Computed values

transition-state theory on r²SCAN+rVV10 (no better than guessing on published processes) predicts that the initial uptake of MoOCl4 after the inhibitor butanal (100 Pa; a layer with a one-molecule gap in each cell wherever it stays) on bare TiN(100) versus amorphous SiO2 with 4.1 OH per nm² (precursor at 10 Pa) (remark: this method missed its lab check on sticking probabilities; first steps on ideal surfaces, not a film's selectivity; one patch of a glass that a learned potential made; the slab has a lower form; this approach missed its lab check on selectivity; uptake on TiN(100) is rough) has a log10 of the uptake rate on TiN(100) over that on SiO2 (250 °C) of 1.2, a log10 of the uptake rate on TiN(100) over that on SiO2 (400 °C) of 1.8 and a log10 of the uptake rate on TiN(100) over that on SiO2 (550 °C) of 1.8.